Calculated properties

Compound	Case	Method	Remark	Result
parallel bilayer of WS2 with its upper layer shifted 5/12 of the cell's long diagonal from AbA AbA stacking	at -4% biaxial strain, sites lettered from the bottom, anions in capitals, AbA BcB is at 1/3	r2SCAN+rVV10	not checked against measurements	ΔE relative to AbA BcB stacking 6.60 meV per unit cell; interlayer distance between facing atomic planes 3.240 Å; electrostatic potential offset between vacuum plateaus (top minus bottom) -25.9 mV
bilayer of WSSe (Se-W-S from the bottom) on MoSe2 with its upper layer shifted 5/12 of the cell's long diagonal from AbA AbA stacking	sites lettered from the bottom, anions in capitals, strained to a common lattice, AbA BcB is at 1/3	r2SCAN+rVV10	not checked against measurements	ΔE relative to AbA BcB stacking 7.55 meV per unit cell; interlayer distance between facing atomic planes 3.357 Å; electrostatic potential offset between vacuum plateaus (top minus bottom) -699.1 mV
bilayer MoSe2 (0° twist, halfway between AbA BcB and AbA CaC)	at +4% biaxial strain, sites lettered from the bottom, anions in capitals	HSE06-D3(BJ) on r2SCAN+rVV10 geometries	not checked against measurements; sensitive to the layer spacing, which this method didn't relax	ΔE relative to AbA BcB stacking 33.62 meV per unit cell
a bilayer of H-MoSTe (S-Mo-Te from the bottom) on WSe2 midway between AbA BcB and AbA CaC stacking	sites lettered from the bottom, anions in capitals, strained to a common lattice	LDA	not checked against measurements	ΔE relative to AbA BcB stacking 28.67 meV per unit cell; interlayer distance between facing atomic planes 3.054 Å; electrostatic potential offset between vacuum plateaus (top minus bottom) 1290.9 mV
a bilayer of WSSe (Se-W-S from the bottom) on WSe2 with its upper layer shifted 1/6 of the cell's long diagonal from AbA AbA stacking	sites lettered from the bottom, anions in capitals, strained to a common lattice, AbA BcB is at 1/3	r2SCAN+rVV10	not checked against measurements	ΔE relative to AbA BcB stacking 40.66 meV per unit cell; interlayer distance between facing atomic planes 3.636 Å; electrostatic potential offset between vacuum plateaus (top minus bottom) -706.2 mV
bilayer MoS2 (0° twist, halfway between AbA BcB and AbA CaC)	at -1% biaxial strain, sites lettered from the bottom, anions in capitals	rev-vdW-DF2	not checked against measurements; sensitive to the choice of valence shells	ΔE relative to AbA BcB stacking 15.57 meV per unit cell; interlayer distance between facing atomic planes 3.152 Å
a parallel bilayer of WSe2 in AbA AbA stacking	sites lettered from the bottom, anions in capitals	LDA	not checked against measurements	ΔE relative to AbA BcB stacking 68.90 meV per unit cell; interlayer distance between facing atomic planes 3.811 Å
H-MoSTe/MoSe2 van der Waals bilayer (AbA CaC, upper layer ordered S-Mo-Te from the interface)	sites lettered from the bottom, anions in capitals, strained to a common lattice	LDA	not checked against measurements	ΔE relative to AbA BcB stacking 12.82 meV per unit cell; interlayer distance between facing atomic planes 2.933 Å; electrostatic potential offset between vacuum plateaus (top minus bottom) 1419.1 mV; rigid-layer shear mode frequency 18.9 cm^-1; interlayer breathing mode frequency in the rigid-layer approximation 31.6 cm^-1
a bilayer of H-WSTe (Te-W-S from the bottom) on WSe2 midway between AbA BcB and AbA CaC stacking	sites lettered from the bottom, anions in capitals, strained to a common lattice	rev-vdW-DF2 in Quantum ESPRESSO on VASP's geometries	not checked against measurements; sensitive to the choice of valence shells	ΔE relative to AbA BcB stacking 9.57 meV per unit cell
bilayer of MoSSe (S-Mo-Se from the bottom) on MoSe2 midway between AbA BcB and AbA CaC stacking	sites lettered from the bottom, anions in capitals, strained to a common lattice	rev-vdW-DF2	not checked against measurements; sensitive to the choice of valence shells	ΔE relative to AbA BcB stacking 21.46 meV per unit cell; interlayer distance between facing atomic planes 3.182 Å
bilayer of WSSe (Se-W-S from the bottom) on WSSe (S-W-Se from the bottom) midway between AbA BcB and AbA CaC stacking	sites lettered from the bottom, anions in capitals	rev-vdW-DF2	not checked against measurements; sensitive to the choice of valence shells	ΔE relative to AbA BcB stacking 14.41 meV per unit cell; interlayer distance between facing atomic planes 3.345 Å
bilayer of WSSe (S-W-Se from the bottom) on MoSSe (S-Mo-Se from the bottom) in AbA CaC stacking	sites lettered from the bottom, anions in capitals, strained to a common lattice	HSE06-D3(BJ) on r2SCAN+rVV10 geometries	not checked against measurements; sensitive to the layer spacing, which this method didn't relax	ΔE relative to AbA BcB stacking 8.95 meV per unit cell